Computed values

Calculations on ZnCu2SnO5 (P3m1) with rev-vdW-DF2 yield a volume of 12.6 Å³ per atom.
With DFT (PBE), we obtain for TaTiC2 (P-6m2) a volume of 12.7 Å³ per atom.
Calculations on WBiI (P-6m2) (at 4 GPa) with rev-vdW-DF2 yield a volume of 23.8 Å³ per atom.
Calculations on Pb2GeSe3 (P3m1) (P3m1 configuration, 17% heteroatomic pairs) with PET-MAD-S 1.6 (machine-learned potential) yield a volume of 27.2 Å³ per atom.